transition-state theory on rev-vdW-DF2//r2SCAN+rVV10 predicts that the reaction Mo(CO)2(NO)* + H2 → MoH(CO)2(NO)* + H* (with that H on an atom that held the fragment) on methylated amorphous SiO2 (a model of SiOCH), with 2.8 Si-CH3 and 1.4 OH per nm², carrying the product of O-H* + Mo(MeCp)(CO)2(NO) → O-Mo(CO)2(NO)* + MeCpH (1.45 nm² cell, gas at 10 Pa) (remark: not checked against measurements; one patch of a glass that a learned potential made; the slab may have a lower form; with estimated vibrations) has a log10 of the rate constant from the adsorbed state in s⁻¹ at 250 °C of 3.5.

transition-state theory on ωB97M-V//r2SCAN+rVV10 predicts that the reaction N-H* + Hf(NMe2)4 → N-Hf(NMe2)3* + HNMe2 (Hf(NMe2)4 = tetrakis(dimethylamido)hafnium) at a full inhibitor layer of 1,2-ethanedithiol (bound by ethanedithiol + NH2* → C2H5S2* + NH3; 3.4 per nm²), less one molecule per cell, on amorphous Si3N4 with 4.3 NH2 and 4.3 NH per nm² (1.16 nm² cell, gas at 10 Pa) (remark: not checked against measurements; its edge-sharing tetrahedra may be unusually reactive; one patch of a glass that a learned potential made; the reference layer relaxed to a lower form; the slab has a lower form; with estimated vibrations) has a log10 of the rate constant from the adsorbed state in s⁻¹ at 250 °C of -8.9.

transition-state theory on optB88-vdW//r2SCAN+rVV10 gives the reaction HfCl4 → HfCl3* + Cl* at a full inhibitor layer of CF3C2H4SH (bound by CF3C2H4SH + OH* → C3H4SF3* + H2O; 3.3 per nm²) on amorphous HfO2 film surface with an areal OH density of 6.7/nm² (1.19 nm² periodic slab, gas held at 10 Pa) (remark: not checked against measurements; from a constrained structure, not a true saddle; one patch of a glass that a learned potential made; the top may be a constrained point on the way into the layer; with estimated vibrations) a log10 of the rate constant from the adsorbed state in s⁻¹ at 250 °C of 5.3.

transition-state theory on optB88-vdW//r2SCAN+rVV10 gives the reaction [C4H10O3P]* + Ru(tmm)(CO)3 → [C4H10O3P]Ru(tmm)(CO)2* + CO (Ru(tmm)(CO)3 = tricarbonyl(trimethylenemethane)ruthenium) at a full inhibitor layer of butylphosphonic acid (bound by BuPO3H2 → PC4H10O3* + ½ H2; 5.4 per nm²) on clean Co(0001) surface (1.47 nm² periodic slab, gas held at 10 Pa) (remark: not checked against measurements; a structure isn't fully relaxed; from a constrained structure, not a true saddle; with estimated vibrations) a log10 of the rate constant from the adsorbed state in s⁻¹ at 250 °C of -51.5.

transition-state theory on rev-vdW-DF2//r2SCAN+rVV10 predicts that the reaction AlEt3 → AlEt2* + Et* (AlEt3 = triethylaluminium) at a full inhibitor layer of butanethiol (bound by BuSH → C4H9S* + ½ H2; 6.1 per nm²) on bare Cu(111) (1.48 nm² cell, gas at 10 Pa) (remark: not checked against measurements; a higher saddle may lie on the way; a surface atom is drawn up, over an unknown barrier; an inhibitor lifts off the surface, over an unknown barrier; from a constrained structure, not a true saddle; includes a rearrangement of the surface; the inhibitors move aside, over an unknown barrier; the top may be a constrained point on the way into the layer; with estimated vibrations) has a log10 of the rate constant from the adsorbed state in s⁻¹ at 250 °C of -8.1.

transition-state theory on rev-vdW-DF2//r2SCAN+rVV10 gives the reaction SiPh(OMe)3 → SiPh(OMe)2* + OMe* (with one of the surface's OH pulled off it and onto the Si, so that the unit has no bond to the surface; SiPh(OMe)3 = trimethoxy(phenyl)silane) on amorphous Al2O3 with 7.2 OH per nm² (2.22 nm² cell, gas at 10 Pa) (remark: this method missed its lab check on sticking probabilities; a higher saddle may lie on the way; one patch of a glass that a learned potential made; the slab has a lower form; with estimated vibrations) a log10 of the rate constant from the adsorbed state in s⁻¹ at 250 °C of 2.2.

transition-state theory on rev-vdW-DF2//r2SCAN+rVV10 predicts that the reaction HfCp(NMe2)3 → Hf(C5H5)(NMe2)2* + NMe2* (HfCp(NMe2)3 = (cyclopentadienyl)tris(dimethylamido)hafnium) at a full inhibitor layer of octylphosphonic acid (bound by OctPO3H2 → PC8H18O3* + ½ H2; 5.7 per nm²), less one molecule per cell, on clean Ru(0001) surface (1.57 nm² periodic slab, gas held at 10 Pa) (remark: not checked against measurements; a surface atom is drawn up, over an unknown barrier; from a constrained structure, not a true saddle; the reference layer relaxed to a lower form; with estimated vibrations) has a log10 of the rate constant from the adsorbed state in s⁻¹ at 250 °C of -69.0.

transition-state theory on optB88-vdW//r2SCAN+rVV10 gives the reaction AlH3(NMe3) → AlH3* + NMe3* (AlH3(NMe3) = trihydrido(trimethylamine)aluminium) at a full inhibitor layer of aniline (bound by aniline → C6H6N* + ½ H2; 4.5 per nm²) on bare (100) face of TiN (1.78 nm² periodic slab, gas held at 10 Pa) (remark: not checked against measurements; a higher saddle may lie on the way; from a constrained structure, not a true saddle; its electronic state is in doubt; the inhibitors move aside, over an unknown barrier; with estimated vibrations) a log10 of the rate constant from the adsorbed state in s⁻¹ at 250 °C of -12.9.

transition-state theory on rev-vdW-DF2//r2SCAN+rVV10 gives the reaction HfCp2Me2 → Hf(C5H5)2Me* + Me* (HfCp2Me2 = bis(cyclopentadienyl)dimethylhafnium) at a full inhibitor layer of aniline (bound by aniline → C6H6N* + ½ H2; 2.7 per nm²) on clean W(110) surface (1.48 nm² periodic slab, gas held at 10 Pa) (remark: not checked against measurements; from a constrained structure, not a true saddle; its electronic state is in doubt; with estimated vibrations) a log10 of the rate constant from the adsorbed state in s⁻¹ at 250 °C of -19.1.

transition-state theory on rev-vdW-DF2//r2SCAN+rVV10 predicts that the reaction Ru(acac)3 → RuC15H21O6* (in which its C bonds to the surface's O; Ru(acac)3 = tris(acetylacetonato)ruthenium) on hydroxylated monoclinic ZrO2(-111) with 4.5 bridging OH nm⁻² (1.33 nm² periodic slab, gas held at 10 Pa) (remark: this method missed its lab check on sticking probabilities; a lower, reacted state exists; crowded by its periodic images) has a log10 of the rate constant from the adsorbed state in s⁻¹ at 250 °C of 5.4.

transition-state theory on optB88-vdW//r2SCAN+rVV10 gives the reaction [C5H14NSi]* + InCp → C5H5* + [C5H14NSi]In* (InCp = (cyclopentadienyl)indium) at a full inhibitor layer of (dimethylamino)trimethylsilane (bound by SiMe3(NMe2) → SiC5H14N* + ½ H2; 2.0 per nm²) on clean Mo(110) surface (1.54 nm² periodic slab, gas held at 10 Pa) (remark: not checked against measurements; from a constrained structure, not a true saddle; with estimated vibrations) a log10 of the rate constant from the adsorbed state in s⁻¹ at 250 °C of 1.6.

transition-state theory on HSE06-D3(BJ)//r2SCAN+rVV10 gives the reaction MoCl5 → MoCl4* + Cl* (opening one of the surface's Si-Ge bonds) on Si-OH/Ge-H-terminated Si0.5Ge0.5(100), every dimer having OH on its Si and H on its Ge, on alternate sides of the row (1.22 nm² periodic slab, gas held at 10 Pa) (remark: r2SCAN+rVV10 missed its lab check on sticking probabilities; its electronic state is in doubt; one random arrangement of the alloy; with estimated vibrations) a log10 of the rate constant from the adsorbed state in s⁻¹ at 250 °C of 4.4.